Calculated properties

PuAl4 in Imma; the free ion's multiplets; free-ion μ_eff of the f ion at room temperature 1.4 μ_B